Task: estimate the HSE06+D3 result for C10H10O4Te2 [No. 2].
Answer: calculated minimum direct energy gap 3.716 eV and hole eff. mass (directional harmonic avg.) 1.274 m0

Q: What does r2SCAN+SOC give for ZrIrAs [No. 129]?
A: The electronic density of states near the Fermi level (within about 0.4 eV) is 0.533 states/eV per atom.